Simulation summary

compound  case  theory  remark  segregation energy to the free surface from an interstitial site in bulk tungsten, solute left where cleavage leaves it (negative if bound) [eV]
nitrogen at the Σ5 (210)[001] symmetric tilt grain boundary in bcc tungsten  one solute per 0.90 nm² of boundary area  r2SCAN  not checked against measurements  -3.83